DFT results

NiSi2 in Fm-3m, No. 225, one O atom captured by the Ni monovacancy, O next to 2 Si
functional: r²SCAN
ħω_min of the three O normal modes (frozen host): 23 meV
O LVM energy (middle of 3 modes, fixed host): 64 meV
ħω_max of the three O modes (fixed host): 94 meV

NbC in Fm-3m, No. 225, one O atom captured by the C monovacancy, O next to 6 Nb
functional: r²SCAN
ħω_min of the three O normal modes (frozen host): 38 meV
O LVM energy (middle of 3 modes, fixed host): 38 meV
ħω_max of the three O modes (fixed host): 38 meV